DFT results

We ran r2SCAN meta-GGA on Mg2Hg2SeTe3 (Cm) and found that its cell volume per atom is 33 Å^3/atom.

When FeTi2O5 (P-1) is calculated with r2SCAN meta-GGA, the highest spin moment of any atom is 3.607 μB.

We ran HISS on a Rh dopant on a Si site (Rh_Si) in beta-trisilicon tetranitride (substituted fraction x = 1/18) and found that its calculated HOMO-LUMO gap is 2.400 eV, its total magnetization of the cell is 1 μB and its highest spin moment of any atom is 0.465 μB.

When a neutral Zr-site vacancy (V_Zr) (site 2 of 3) in Zr3TiC2Sn2 (P3m1) (supercell size: 32 atoms, reference: pure elements) is calculated with HSE06 hybrid DFT (remark: doubtful: it includes the strain energy of another functional's geometry), the E_f is 4.3 eV.

When the (10-10) surface of ZrCu2Ga (P63/mmc) (3.6 Å film) is calculated with PET-OMat-S (machine-learned potential), the specific surface energy is 1.9 J/m2.

We ran DFT-LDA on a neutral Cu-site vacancy (V_Cu) (site 3 of 3) in intermetallic Ti4Cu3Al (P4mm) (supercell size: 32 atoms, reference: pure elements) (remark: doubtful: it includes the strain energy of another functional's geometry) and found that its E_f is 1.6 eV.

When intermetallic MoPd4(10-11) surface (R-3m) (7.1 Å thick film) is calculated with r2SCAN meta-GGA, the work function is 4.8 eV.

We ran r2SCAN meta-GGA on a Si dopant on an Al site (Si_Al) in intermetallic Ag5Al (Pmmn) (substituted fraction x = 1/4) and found that its DOS near E_F (about ±0.4 eV) is 0.277 states/eV per atom.

When an In dopant on a Ga site (In_Ga) in intermetallic Ca2Mg3Ga (R-3m) (substituted fraction x = 1/4) is calculated with HSE06 hybrid DFT, the DOS near E_F (about ±0.4 eV) is 0.502 states/eV per atom.

When an Au dopant on an Ir site (Au_Ir) in intermetallic ZrIr2Cu (P4/mmm) (6.25% Au doping) is calculated with r2SCAN+SOC, the DOS near E_F (about ±0.4 eV) is 0.598 states/eV per atom.

When a neutral Cu-site vacancy (V_Cu) (next to 8 Cu and 6 Zn) in intermetallic Cu4Zn3 (I4/mmm) (35 atoms/cell) is calculated with r2SCAN meta-GGA, the average outward movement of the atoms coordinating the defect site is -0.070 Å and the maximum host-atom displacement is 0.212 Å.

When intermetallic La2Ag4InGa3 (P-4m2) is calculated with v2-sregTM, the DOS near E_F (about ±0.4 eV) is 0.616 states/eV per atom.

When hafnium germanate(100) surface (P4/nbm) (7.6 Å thick film) is calculated with HSE06 hybrid DFT, the VBM depth below vacuum is 8.6 eV.

When a Ti dopant on a Ta site (Ti_Ta) in intermetallic TaRhAl2 (P4/mmm) (substituted fraction x = 1/8) is calculated with r2SCAN meta-GGA, the lattice parameter a is 2.920 Å, the lattice constant c is 6.949 Å, the average distance from the impurity site to the 12 nearest atoms is 2.869 Å and the ΔV/V (per-atom volumes) is -0.152 %.

We ran DFT (PBEsol) on a neutral Ta-on-Rh antisite in Ta5NbRh2 (P-4m2) (32-atom cell, from the pure elements) and found that its E_f is 1.3 eV.

We ran r2SCAN meta-GGA on a Sn dopant on a Ge site (Sn_Ge) (4-fold site) in Sr2MgAu4Ge3 (strontium magnesium gold germanide) (C222) (substituted fraction x = 1/9) and found that its substitution energy E_sub is -0.3 eV.

When the (100) surface of YFe2Ge2 (yttrium iron germanide) (I4/mmm) (3.9 Å thick film) is calculated with r2SCAN meta-GGA (remark: doubtful: it includes the strain energy of another functional's geometry), the specific surface energy is 1.5 J/m2.

When a neutral Kr interstitial (Kr_i) in Sr2Rh4CuSb3 (strontium rhodium copper antimonide) (P-4m2) (supercell size: 30 atoms, reference: pure elements) is calculated with HSE06 hybrid DFT (remark: doubtful: it includes the strain energy of another functional's geometry), the E_f is 5.6 eV.

We ran OFR2 on a P dopant on an O site (P_O) (site 2 of 4) in BiIO4 (Pca21) (substituted fraction x = 1/16) and found that its total magnetization of the cell is 1 μB and its highest spin moment of any atom is 0.311 μB.

We ran HSE06 hybrid DFT on a Pb dopant on a Mg site (Pb_Mg) (14-fold site) in Mg3La4Ge (magnesium lanthanum germanide) (P4/mmm) (substituted fraction x = 1/12) and found that its DOS near E_F (about ±0.4 eV) is 0.727 states/eV per atom.

We ran r2SCAN meta-GGA on a neutral P-on-Ga antisite (P_Ga) (site 1 of 4) in InGa3P3As (Cm) (32 atoms/cell) and found that its calculated largest energy gap near the Fermi level is 0.568 eV and its calculated HOMO-LUMO gap is 0.497 eV.

When Zr5Ru6Al (Immm) is calculated with MS0, the DOS near E_F (about ±0.4 eV) is 0.252 states/eV per atom.

We ran rMS-RPBEl on intermetallic MnNiSn (P63/mmc) (remark: doubtful: it includes the strain energy of another functional's geometry) and found that its formation energy from the elements is -0.2 eV atom⁻¹.

When Sr2MnBiO6 (strontium manganese bismuth oxide) (C2/m) is calculated with HSE06 hybrid DFT, the highest spin moment of any atom is 3.241 μB.